Q: What does DFT-r2SCAN give for an In atom (neighbours O at 2.09, 2.10, 2.12 and 2.40 Å; nearest metal Ga at 3.17 Å; 2.31 Å from the defect) with the most spin in its sphere at an O vacancy (charge +1; the missing O was bonded to 3 In; nearest metals In at 2.2 Å, In at 2.3 Å, In at 3.0 Å, Zn at 3.2 Å and In at 3.7 Å) in amorphous InGaZnO4 of low density (4.75 g/cm³) (remark: not checked against measurements; a learned potential made the glass; this method's Ga and In couplings were 30 to 70% too small in two measured radicals; the isotropic part lacks core polarization; this form is never the stable one in HSE06)?
A: The isotropic ¹¹⁵In hyperfine coupling is 1983 MHz, the principal ¹¹⁵In hyperfine value (smallest in size) is 1945 MHz, the principal ¹¹⁵In hyperfine value (middle in size) is 1950 MHz and the principal ¹¹⁵In hyperfine value (largest in size) is 2053 MHz.

Task: estimate the r²SCAN on r²SCAN+rVV10 geometries result for one triplet O2 molecule in compacted SiO$_{2}$ glass (at one cell's bottleneck, in a ring of 7 Si and 7 O atoms, centred 1.87 Å from the nearest atom of the undisturbed glass, closest contact O to O 2.36 Å) (remark: not checked against measurements; the glass is a bond-switching model; the search can miss sites where the gas takes an electron or reacts).
Answer: barrier to permeation (highest point of the easiest path through the glass, relative to the free gas) 2.18 eV and barrier to diffusion (highest point of the easiest path through the glass, relative to the lowest site) 1.85 eV

Task: estimate the a mean-field microkinetic model on RPBE//rev-vdW-DF2 (worse than guessing on published processes) result for thermal ALD of Ru on Ru(0001) from Ru(tmm)(CO)3, then CH3CH2I, then H2 (doses: 10 Pa for 2 s then 100 Pa for 10 s then 100 Pa for 10 s, with 5 s purges, tmm: trimethylenemethane) (remark: this model missed its lab check; the model has no sink for the precursor's carbon, so any that stays limits growth; no growth of Ru, with solid C favoured; that may be false, as this functional puts deposition too far uphill).
Answer: net Ru growth per cycle (100 °C) 0.032 atoms/nm²

Task: estimate the one-shot HSE06 on r²SCAN+rVV10 orbitals and geometries result for a slab model of the orthorhombic Pca21 HfO$_{2}$ (001) surface (free-standing, 4 cation layers) (polar axis c, bare, faces named by its polarization as cut) (remark: not checked against measurements).
Answer: energy of the crystal that it was cut from relative to the bulk monoclinic (P21/c) phase 71.9 meV per cation